First-principles data

Q: What does CAM-B3LYP give for Cd5Hg3Se6Te2 (space group R3m, #160)?
A: The theoretical band gap is 2.35 eV.

Task: estimate the hybrid DFT (HSE06) result for LiAgIn2Sn2Se8 (space group Imm2).
Answer: theoretical band gap 0.93 eV

Task: estimate the DFT (r2SCAN) result for Nb2VN3 (space group Cm) (+2.4% uniaxial strain along [100]).
Answer: theoretical band gap 0.00 eV

Task: estimate the DFT (PBEsol) result for CdPbS2 (space group P3m1, #156) (under 2 GPa pressure).
Answer: theoretical band gap 0.94 eV

Task: estimate the r2SCAN-L result for Ba2BiSe6Ti (space group R-3, #148) (in the unit cell of Sr2TiBiSe6).
Answer: theoretical band gap 0.00 eV

Q: What does DFT-LDA give for D019 MoCo3 (space group P63/mmc)?
A: The theoretical band gap is 0.00 eV.

Task: estimate the DFT (r2SCAN) result for In8AlGaP6As4 (space group C2).
Answer: theoretical band gap 0.82 eV

Task: estimate the DFT (r2SCAN) result for AgFLaSb (space group P4/nmm, #129) (-2% axial strain in the [001] direction) (remark: doubtful: the gap is so narrow that the bands may be crossed or inverted).
Answer: theoretical band gap 0.09 eV

Q: What does hybrid DFT (HSE06) give for FeNbNi2 (space group P4/mmm, #123)?
A: The theoretical band gap is 0.00 eV.

Task: estimate the HSE03 result for S8Ti3Zr (space group P2/m, #10).
Answer: theoretical band gap 0.61 eV

Task: estimate the v2-sregTM result for Li2Se2Sr (space group I4_1/amd, #141).
Answer: theoretical band gap 2.70 eV

Q: What does r2SCAN0 give for SrPb2Br6 (space group R-3m) (on the lattice of CaPb2Br6)?
A: The theoretical band gap is 4.43 eV.

Task: estimate the mTASK result for SiH8 (space group I-4m2) (at 1 GPa).
Answer: theoretical band gap 11.78 eV

Q: What does AM05 give for Ta3NbMo2 (space group I4/mmm) (-0.5% biaxial strain in the (001) plane)?
A: The theoretical band gap is 0.00 eV.

Task: estimate the DFT (r2SCAN) result for AlO6Y3 (space group R3, #146) (under 6 GPa pressure).
Answer: theoretical band gap 5.30 eV

Q: What does DFT-LDA give for Cl2H4MnO2 (space group C2/m, #12) (+3% axial strain in the [001] direction) (remark: not the ground state)?
A: The theoretical band gap is 1.37 eV.

Q: What does DD-r2SCANH give for CaHHgP (space group P6_3mc, #186)?
A: The theoretical band gap is 1.35 eV.

Q: What does hybrid DFT (HSE06) give for YVNO (space group P4/mmm)?
A: The theoretical band gap is 1.92 eV.

Task: estimate the DFT (PBEsol) result for BaSn2SrZn2 (space group P-3m1, #164).
Answer: theoretical band gap 0.00 eV

Q: What does hybrid DFT (HSE06) give for Ag2CdGeSe3Te (space group Cm, #8)?
A: The theoretical band gap is 0.75 eV.

Q: What does DFT (r2SCAN) give for Ca3Mo2O7 (space group I4/mmm, #139) (in the unit cell of Ca3Mn2O7) (remark: doubtful)?
A: The theoretical band gap is 0.00 eV.

Task: estimate the hybrid DFT (HSE06) result for CsSnBiBr6 (space group P-31m).
Answer: theoretical band gap 0.44 eV

Q: What does SG4 give for F6HPd (space group C2/m, #12) (+1.5% (001) biaxial strain)?
A: The theoretical band gap is 0.00 eV.

Task: estimate the DFT-LDA result for B3Cr (space group R-3m, #166) (in the unit cell of VB3).
Answer: theoretical band gap 0.00 eV